Q: What does PBE give for Mn3CuZn4 (Im-3m) (-2% biaxial strain in the (111) plane)?
A: The density of electronic states g(E) within roughly 0.4 eV on either side of the Fermi level is 0.519 states/eV per atom, the largest local magnetic moment (spin contribution) is 3.152 Bohr magnetons and the strain energy Es is 10.96 meV per atom.

Q: What does optB88-vdW give for tetragonal Mo5Si3 (I4/mcm) (using the Ta5Si3 cell parameters)?
A: The density of electronic states g(E) within roughly 0.4 eV on either side of the Fermi level is 1.027 states/eV per atom.

Q: What does r2SCAN give for trigonal GaB5P3As3 (P3m1) (ε_[0001] = +1%, uniaxial)?
A: The density of electronic states g(E) within roughly 0.4 eV on either side of the Fermi level is 0.158 states/eV per atom.

Q: What does PBEsol give for CoGa3 (P42/mnm) (-1% uniaxial strain along [001]) (remark: doubtful: the average over energy may be far from the value at the Fermi level itself, and can even change the other way)?
A: The density of electronic states g(E) within roughly 0.4 eV on either side of the Fermi level is 0.334 states/eV per atom.

Q: What does vdW-DF-cx give for trigonal Ag5CuSn6 (P-3m1) ((0001)-plane biaxial strain: -1.5%)?
A: The density of electronic states g(E) within roughly 0.4 eV on either side of the Fermi level is 0.355 states/eV per atom and the average in-plane stress (tensile positive) is -1.948 GPa.

Task: estimate the r2SCAN result for trigonal CaCdPd5Zn5 (P3m1).
Answer: density of electronic states g(E) within roughly 0.4 eV on either side of the Fermi level 0.407 states/eV per atom

Q: What does LDA give for tetragonal NaGe5 (P-421m) (+2% strain along [110], no Poisson relaxation)?
A: The density of electronic states g(E) within roughly 0.4 eV on either side of the Fermi level is 0.206 states/eV per atom and the uniaxial stress σ (positive in tension) is 2.641 GPa.

Q: What does PBEsol give for TaW2Mo2C5 (P3m1) (P3m1 order with 7% unlike pairs)?
A: The density of electronic states g(E) within roughly 0.4 eV on either side of the Fermi level is 0.296 states/eV per atom.

Task: estimate the PBE result for monoclinic Sn5Si6 (C2/c).
Answer: density of electronic states g(E) within roughly 0.4 eV on either side of the Fermi level 0.461 states/eV per atom

Q: What does r2SCAN give for monoclinic ordered GeS1.25Te0.25Se0.5 (Cm)?
A: The density of electronic states g(E) within roughly 0.4 eV on either side of the Fermi level is 0.227 states/eV per atom.

Q: What does PBEsol give for xifengite (Fe5Si3)?
A: The density of electronic states g(E) within roughly 0.4 eV on either side of the Fermi level is 0.873 states/eV per atom, the degree of spin polarisation around EF is -47.29 % and the largest local magnetic moment (spin contribution) is 1.842 Bohr magnetons.
Measurements on it find an ordered moment of 1.05 μB (Mn5Si3 type, for Fe, one of two inequivalent Fe sites).

Q: What does PBE give for monoclinic WIr3O8 (C2/m) ((100)-plane biaxial strain: -0.75%)?
A: The density of electronic states g(E) within roughly 0.4 eV on either side of the Fermi level is 0.414 states/eV per atom.

Q: What does r2SCAN give for trigonal Ag5SnPbO6 (P312) (ε_[11-20] = -0.75%, uniaxial)?
A: The density of electronic states g(E) within roughly 0.4 eV on either side of the Fermi level is 0.116 states/eV per atom.

Task: estimate the LDA (VWN) result for Fe5Pt2Ni4Ag (Pmm2).
Answer: density of electronic states g(E) within roughly 0.4 eV on either side of the Fermi level 0.934 states/eV per atom, degree of spin polarisation around EF -40.45 % and largest local magnetic moment (spin contribution) 2.760 Bohr magnetons

Q: What does PBE give for Pt2In3Al (Cmmm) (-4.5% biaxial strain in the (001) plane, other dimensions held)?
A: The density of electronic states g(E) within roughly 0.4 eV on either side of the Fermi level is 0.351 states/eV per atom.

Q: What does PBE give for orthorhombic MoSnO4 (Cmmm)?
A: The density of electronic states g(E) within roughly 0.4 eV on either side of the Fermi level is 0.406 states/eV per atom and the largest local magnetic moment (spin contribution) is 1.469 Bohr magnetons.

Task: estimate the PBEsol result for Ni9Pt2Co (P4/mmm).
Answer: density of electronic states g(E) within roughly 0.4 eV on either side of the Fermi level 1.455 states/eV per atom, degree of spin polarisation around EF -63.20 % and largest local magnetic moment (spin contribution) 1.910 Bohr magnetons

Task: estimate the PBEsol result for Hf2Zr3TiN6 (Cm).
Answer: density of electronic states g(E) within roughly 0.4 eV on either side of the Fermi level 0.349 states/eV per atom

Q: What does LDA give for trigonal Mo3NbS4Se4 (P3m1)?
A: The density of electronic states g(E) within roughly 0.4 eV on either side of the Fermi level is 0.203 states/eV per atom.

Q: What does r2SCAN give for monoclinic NbSiC2 (Pm)?
A: The density of electronic states g(E) within roughly 0.4 eV on either side of the Fermi level is 0.367 states/eV per atom.

Task: estimate the PBE result for monoclinic In2AlPSb2 (C2/m).
Answer: density of electronic states g(E) within roughly 0.4 eV on either side of the Fermi level 0.317 states/eV per atom

Q: What does PBEsol give for monoclinic ordered Hf0.125Ti0.875Si (Pm) (+1% strain along [010], no Poisson relaxation)?
A: The density of electronic states g(E) within roughly 0.4 eV on either side of the Fermi level is 0.392 states/eV per atom, the strain energy Es is 1.191 meV per atom and the uniaxial stress σ (positive in tension) is 2.692 GPa.

Task: estimate the PBE result for orthorhombic Ta5TiC3N3 (Imm2).
Answer: density of electronic states g(E) within roughly 0.4 eV on either side of the Fermi level 0.438 states/eV per atom

Q: What does rev-vdW-DF2 give for monoclinic Mo3ReS4Te4 (Pm) ((001)-plane biaxial strain: +0.8%)?
A: The density of electronic states g(E) within roughly 0.4 eV on either side of the Fermi level is 0.372 states/eV per atom, the strain energy Es is 1.557 meV per atom and the average in-plane stress (tensile positive) is 1.506 GPa.

Task: estimate the PBEsol result for Ta2NbN3 (P3) (-0.8% uniaxial strain along [11-20]) (remark: doubtful: the average over energy may be far from the value at the Fermi level itself, and can even change the other way).
Answer: density of electronic states g(E) within roughly 0.4 eV on either side of the Fermi level 0.122 states/eV per atom

Task: estimate the optB88-vdW result for trigonal ordered Hf0.2Ti0.8Se2 (P-3m1) ((0001)-plane biaxial strain: +2.4%).
Answer: density of electronic states g(E) within roughly 0.4 eV on either side of the Fermi level 0.281 states/eV per atom, strain energy Es 10.47 meV per atom and average in-plane stress (tensile positive) 2.916 GPa

Q: What does PBE give for orthorhombic ordered Nb0.75Ta0.25O2 (C222) (external pressure of 8 GPa) (remark: doubtful: the average over energy may be far from the value at the Fermi level itself, and can even change the other way)?
A: The density of electronic states g(E) within roughly 0.4 eV on either side of the Fermi level is 0.190 states/eV per atom.

Task: estimate the PBEsol result for trigonal VNbN2 (P321).
Answer: density of electronic states g(E) within roughly 0.4 eV on either side of the Fermi level 0.252 states/eV per atom

Task: estimate the PBE result for monoclinic Ta2N2PI (Pc).
Answer: density of electronic states g(E) within roughly 0.4 eV on either side of the Fermi level 0.367 states/eV per atom

Task: estimate the PBEsol result for monoclinic Cd5Zn2O7 (C2/m).
Answer: density of electronic states g(E) within roughly 0.4 eV on either side of the Fermi level 0.263 states/eV per atom

Q: What does PBE give for δ-MoN (P63mc)?
A: The density of electronic states g(E) within roughly 0.4 eV on either side of the Fermi level is 0.399 states/eV per atom.

Task: estimate the PW91 result for monoclinic WS2 (P21/c) (-3% strain along [001], no Poisson relaxation).
Answer: density of electronic states g(E) within roughly 0.4 eV on either side of the Fermi level 0.234 states/eV per atom